1. bare W(110) surface, reaction C4H4N* + H2O → pyrrole + OH* at a full inhibitor layer of pyrrole (bound by pyrrole → C4H4N* + ½ H2; 4.7 per nm²), A = 1.48 nm² per cell: rev-vdW-DF2//r2SCAN+rVV10 (remark: r2SCAN+rVV10 missed its lab check on layers' densities and losses) activation barrier (from the adsorbed state) 0.73 eV, transition-state energy (relative to the separated reactants) 0.30 eV, reaction energy (from the separated reactants to the adsorbed products) -1.06 eV, reaction energy (from the separated reactants to the separated products) 0.20 eV, desorption energy of the gaseous product 1.26 eV
2. a-TiO2 (4.1 OH nm⁻²) with adsorbed Mo(C6H6) formed from Mo(C6H6)2 by release of C6H6, reaction Mo(C6H6)* + H2 → Mo(H2)* + C6H6 (with the co-reactant's H-H bond parted), A = 1.46 nm² per cell: HSE06-D3(BJ)//r2SCAN+rVV10 (remark: not checked against measurements; a lower path may exist; a spin crossing wasn't calculated; one patch of a glass that a learned potential made; the precursor's own reaction is doubtful) activation barrier (from the adsorbed state) 1.22 eV, transition-state energy (relative to the separated reactants) 0.93 eV